{"formula": "orthorhombic Cu6GeNi", "sg": "Amm2, no. 38", "xc": "PBEsol", "volume [Å³ per atom]": 11.6}